{"formula": "Ti₂In", "sg": "Cmcm", "case": "substitutional Ga impurity at the In site, substituted fraction x = 1/12", "xc": "LDA", "remark": "doubtful: it includes the strain energy of another functional's geometry", "substitution energy E_sub [eV]": -0.47}
{"formula": "YScInN₃", "sg": "P2/m", "case": "substitutional C impurity at the N site (next to 3 In, 1 Sc and 2 Y), substituted fraction x = 1/12", "xc": "r2SCAN+D3(BJ)-ATM", "substitution energy E_sub [eV]": 3.70}
{"formula": "δ-FeAl₃Si₂", "sg": "Pbcn", "case": "substitutional Sb impurity at the Si site, substituted fraction x = 1/8", "xc": "r2SCAN", "substitution energy E_sub [eV]": 0.83}
{"formula": "SrCoGa₅", "sg": "P4/mmm", "case": "substitutional Ba impurity at the Sr site, substituted fraction x = 1/4", "xc": "HSE06", "substitution energy E_sub [eV]": 0.79}
{"formula": "Hf₃Zr₃FeBi₂", "sg": "P31m", "case": "substitutional Na impurity at the Zr site, substituted fraction x = 1/9", "xc": "PBEsol", "substitution energy E_sub [eV]": 1.56}
{"formula": "L12 Ag₃In", "case": "substitutional Sr impurity at the Ag site, substituted fraction x = 1/24", "xc": "BLYP", "remark": "doubtful: it includes the strain energy of another functional's geometry", "substitution energy E_sub [eV]": -0.97}
{"formula": "MgCu2Zn4", "sg": "I4/mmm", "case": "Ga substituting for Mg, 1 in 4", "xc": "r2SCAN+rVV10", "substitution energy E_sub [eV]": 0.80}
{"formula": "In₃P₂Sb", "sg": "Cm", "case": "substitutional Sn impurity at the In site (site 1 of 6), substituted fraction x = 1/18", "xc": "MACE-MPA-0+D3(BJ) (machine-learned potential)", "substitution energy E_sub [eV]": 0.64}
{"formula": "ZrSnS₃Se", "sg": "Pmn2₁", "case": "substitutional Ga impurity at the Sn site, substituted fraction x = 1/4", "xc": "HSE06+D3(BJ)", "remark": "doubtful: it includes the strain energy of another functional's geometry", "substitution energy E_sub [eV]": 0.80}
{"formula": "Ti3Ir2Ge3", "sg": "P-62m", "case": "Si substituting for Ge, 1 in 9", "xc": "r2SCAN", "substitution energy E_sub [eV]": -0.22}
{"formula": "orthorhombic LaGaO3", "sg": "Pnma", "case": "Eu substituting for La, 1 in 8", "xc": "PBEsol", "substitution energy E_sub [eV]": 1.69}
{"formula": "SrIr₂B₂", "sg": "Fddd", "case": "substitutional Al impurity at the B site, substituted fraction x = 1/12", "xc": "r2SCAN+SOC", "remark": "doubtful: it includes the strain energy of another functional's geometry", "substitution energy E_sub [eV]": 0.70}
{"formula": "Pd₃In", "sg": "Pm-3m", "case": "substitutional Rh impurity at the Pd site, substituted fraction x = 1/24", "xc": "SevenNet-l3i5 (machine-learned potential)", "substitution energy E_sub [eV]": 0.55}
{"formula": "ZrFe₃B₂", "sg": "P6/mmm", "case": "substitutional Ga impurity at the B site, substituted fraction x = 1/12", "xc": "MACE-MPA-0 (machine-learned potential)", "substitution energy E_sub [eV]": 1.62}
{"formula": "Pd₂TlSe₃", "sg": "P-3m1", "case": "substitutional Cu impurity at the Pd site (6-fold site), substituted fraction x = 1/12", "xc": "HSE06", "remark": "doubtful: it includes the strain energy of another functional's geometry", "substitution energy E_sub [eV]": 1.83}
{"formula": "In5AlAs4Sb2", "sg": "P1", "case": "Se substituting for Sb (next to 1 Al and 3 In), 1 in 4", "xc": "HSE06", "remark": "doubtful: it includes the strain energy of another functional's geometry", "substitution energy E_sub [eV]": -0.19}
{"formula": "Zn₂SeTe", "sg": "P3m1", "case": "substitutional Sb impurity at the Te site (site 3 of 4), substituted fraction x = 1/12", "xc": "HSE06", "remark": "doubtful: it includes the strain energy of another functional's geometry", "substitution energy E_sub [eV]": 1.75}
{"formula": "TiNb3CN3", "sg": "Pm-3m", "case": "P substituting for C, 1 in 4", "xc": "r2SCAN+SOC", "remark": "doubtful: it includes the strain energy of another functional's geometry", "substitution energy E_sub [eV]": 2.13}
{"formula": "L12 Fe₃Pt", "case": "substitutional Ag impurity at the Fe site, substituted fraction x = 1/24", "xc": "r2SCAN", "remark": "doubtful: the cells may differ in a second way, such as a distortion that only some of them made, so their differences needn't come from the stated change", "substitution energy E_sub [eV]": 0.82}
{"formula": "Sr₂PdGa₁₀", "sg": "I4/mmm", "case": "substitutional Ba impurity at the Sr site, substituted fraction x = 1/4", "xc": "HSE06", "substitution energy E_sub [eV]": -0.15}
{"formula": "In₃Ga₃N₅As", "sg": "Cm", "case": "substitutional O impurity at the N site (site 4 of 5), substituted fraction x = 1/15", "xc": "r2SCAN", "remark": "doubtful", "substitution energy E_sub [eV]": -2.30}
{"formula": "ScFeCo₂Sb₂", "sg": "Pmn2₁", "case": "substitutional Ru impurity at the Fe site, substituted fraction x = 1/4", "xc": "r2SCAN", "substitution energy E_sub [eV]": 0.00}
{"formula": "KBrF6", "sg": "R-3m", "case": "Rb substituting for K, 1 in 8", "xc": "r2SCAN+D3(BJ)", "substitution energy E_sub [eV]": -0.06}
{"formula": "In₇AlAs₃Sb₅", "sg": "P3m1", "case": "substitutional B impurity at the Al site, substituted fraction x = 1/4", "xc": "LDA", "remark": "doubtful: it includes the strain energy of another functional's geometry", "substitution energy E_sub [eV]": 3.30}
{"formula": "Zr₃Nb₂MoN₆", "sg": "P3m1", "case": "substitutional Ti impurity at the Nb site (site 2 of 2), substituted fraction x = 1/8", "xc": "PBEsol", "substitution energy E_sub [eV]": -0.93}
{"formula": "In₃AlP₂As₂", "sg": "Amm2", "case": "substitutional Ga impurity at the In site (site 2 of 2), substituted fraction x = 1/12", "xc": "r2SCAN", "substitution energy E_sub [eV]": -0.24}
{"formula": "pyrite-type PdN₂", "case": "substitutional Pt impurity at the Pd site, substituted fraction x = 1/16", "xc": "PET-OMat-S (machine-learned potential)", "substitution energy E_sub [eV]": 0.25}
{"formula": "Mo2Cr", "sg": "P-3m1", "case": "Re substituting for Mo, 1 in 18", "xc": "r2SCAN", "substitution energy E_sub [eV]": -0.21}
{"formula": "wolframite-type ScTaO₄", "case": "substitutional Lu impurity at the Sc site, substituted fraction x = 1/4", "xc": "HSE06", "substitution energy E_sub [eV]": 0.06}
{"formula": "HgZnS2", "sg": "P-4m2", "case": "Cl substituting for S, 1 in 16", "xc": "r2SCAN+rVV10", "substitution energy E_sub [eV]": 0.49}
{"formula": "Sr2Ca6Ir", "sg": "Fm-3m", "case": "Cu substituting for Ir, 1 in 4", "xc": "PBEsol", "remark": "doubtful", "substitution energy E_sub [eV]": 1.09}
{"formula": "InAlN₂", "sg": "R3m", "case": "substitutional As impurity at the N site (next to 1 Al and 3 In), substituted fraction x = 1/16", "xc": "r2SCAN", "substitution energy E_sub [eV]": 3.98}